Lu2CCl2 (R-3m), +1% uniaxial strain along [1-100]
functional: TASK
remark: doubtful
hole mass (harmonic mean over directions): 1.132 m_e

SiH₃F₂NOS (P-1), at a pressure of 0.5 GPa
functional: r2SCAN+D3(BJ)-ATM
remark: doubtful
hole mass (harmonic mean over directions): 4.519 m_e

calcium carbonate (Pmmn), same cell size and shape as SrCO₃
functional: PBEsol
remark: doubtful
hole mass (harmonic mean over directions): 1.807 m_e

Mg2ScTaO6 (R3)
functional: r²SCAN
hole mass (harmonic mean over directions): 2.121 m_e
shear modulus (Hill average): 95.60 GPa
Young's modulus (Hill average): 242.7 GPa
elastic constant C11: 316.5 GPa
elastic constant C12: 127.9 GPa

COSe (R3m)
functional: TASK
remark: doubtful
hole mass (harmonic mean over directions): 3.419 m_e

hydrogen bromide phase III, ε_biax = -2.4% in the (001) plane
functional: r2SCAN+D3(BJ)
hole mass (harmonic mean over directions): 1.138 m_e
energy relative to the unstrained cell: 1.229 meV/atom
mean in-plane stress, positive in tension: -0.324 GPa

MgGa₂SnN₄ (Pmm2)
functional: PBEsol
remark: doubtful
hole mass (harmonic mean over directions): 1.208 m_e

TiSn4C5 (P3m1)
functional: r2SCAN+SOC
hole mass (harmonic mean over directions): 0.506 m_e

SrO6Br2 (C2/c), on the lattice of BaO6Br2
functional: r²SCAN
hole mass (harmonic mean over directions): 4.033 m_e
shear modulus (Hill average): 11.64 GPa
Young's modulus (Hill average): 28.09 GPa
Poisson's ratio (Hill average): 0.207
longitudinal speed of sound in a polycrystal: 3.005 km/s

HgGa₄As₄S (R3m), ε_biax = -2.4% in the (10-10) plane
functional: r²SCAN
hole mass (harmonic mean over directions): 0.137 m_e
energy relative to the unstrained cell: 13.06 meV/atom
mean in-plane stress, positive in tension: -3.734 GPa

C6H14F2N2O10Sn2 (P-1)
functional: r2SCAN+rVV10
remark: doubtful
hole mass (harmonic mean over directions): 2.501 m_e

Mg₅VO₆ (C2/m)
functional: PBEsol
remark: doubtful
hole mass (harmonic mean over directions): 4.820 m_e

Bi₂S₂Te (Immm)
functional: r²SCAN
remark: doubtful
hole mass (harmonic mean over directions): 0.248 m_e

Rb2PdH6 (Fm-3m), +1% biaxial strain in the (001) plane
functional: r²SCAN
remark: doubtful
hole mass (harmonic mean over directions): 2.780 m_e

ordered CoPTe₀.₆₂₅Se₀.₃₇₅ (P1), ε_biax = -1% in the (001) plane
functional: PBEsol
hole mass (harmonic mean over directions): 0.460 m_e
energy relative to the unstrained cell: 3.592 meV/atom
mean in-plane stress, positive in tension: -3.786 GPa

BaMnS2O8 (R-3)
functional: MS-PBEl
remark: doubtful
hole mass (harmonic mean over directions): 3.802 m_e

tin monoxide (Pmn2₁), biaxially strained by -1.5% in the (100) plane, cell otherwise fixed
functional: TASK
hole mass (harmonic mean over directions): 0.747 m_e

UCd2O5 (C2/c), +2% biaxial strain in the (001) plane
functional: PBEsol
remark: doubtful: two programs disagree under PBEsol
hole mass (harmonic mean over directions): 2.060 m_e

HfSnO₄ (Pm)
functional: PBEsol
remark: doubtful: the cells may differ in a second way, such as a distortion that only some of them made, so their differences needn't come from the stated change
hole mass (harmonic mean over directions): 1.441 m_e
shear modulus (Hill average): 36.99 GPa
Young's modulus (Hill average): 102.2 GPa

LaGaN2 (P3121), -3.6% uniaxial strain along [0001], other dimensions held
functional: r²SCAN
hole mass (harmonic mean over directions): 1.360 m_e
energy relative to the unstrained cell: 14.73 meV/atom
uniaxial stress, positive in tension: -8.653 GPa

RbKAg2Te2 (P-3m1)
functional: r²SCAN
hole mass (harmonic mean over directions): 0.182 m_e

YSc₆InN₈ (C2/m), ε_biax = +3% in the (001) plane
functional: PBEsol
hole mass (harmonic mean over directions): 0.380 m_e
energy relative to the unstrained cell: 25.09 meV/atom
mean in-plane stress, positive in tension: 10.87 GPa

ordered In₀.₅Ga₀.₅S₀.₅Te₀.₅ (R3m)
functional: TM
hole mass (harmonic mean over directions): 0.304 m_e

C₁₄H₈Hg₂I₄S₆ (P-1), ε_biax = +2.25% in the (001) plane
functional: r2SCAN+D3(BJ)
remark: doubtful
hole mass (harmonic mean over directions): 2.113 m_e

BaMg₂P₂O₈ (P-3)
functional: HSE06
remark: doubtful
hole mass (harmonic mean over directions): 6.730 m_e

C2HgN2Se2 (P21/c), -1% uniaxial strain along [010]
functional: rVV10
hole mass (harmonic mean over directions): 1.215 m_e
energy relative to the unstrained cell: 0.084 meV/atom
uniaxial stress, positive in tension: -0.127 GPa

C₁₉Cr₂Fe₃O₁₉Sb₂ (P-1), uniaxial strain ∥ [010]: -2%
functional: rVV10
remark: doubtful: the cell isn't fully relaxed
hole mass (harmonic mean over directions): 3.959 m_e
energy relative to the unstrained cell: 0.392 meV/atom
uniaxial stress, positive in tension: -0.421 GPa

C3H6N8 (P-1), +1% biaxial strain in the (001) plane
functional: r2SCAN+D4
remark: doubtful
hole mass (harmonic mean over directions): 2.980 m_e

NaLi₂Rh₃S₆ (R-3), ε = +1.6% along [0001], all other strain components zero
functional: r²SCAN
hole mass (harmonic mean over directions): 1.360 m_e
energy relative to the unstrained cell: 1.231 meV/atom
uniaxial stress, positive in tension: 1.464 GPa

W3S2Se4 (P3m1), +0.5% uniaxial strain along [11-20]
functional: r2SCAN+rVV10
hole mass (harmonic mean over directions): 0.867 m_e
energy relative to the unstrained cell: 0.302 meV/atom
uniaxial stress, positive in tension: 1.005 GPa

Y₂SiWO₈ (I-4)
functional: r²SCAN
remark: doubtful
hole mass (harmonic mean over directions): 4.066 m_e

C6H4ClNO2 (P-1), at 1.5 GPa
functional: r2SCAN+rVV10
hole mass (harmonic mean over directions): 2.665 m_e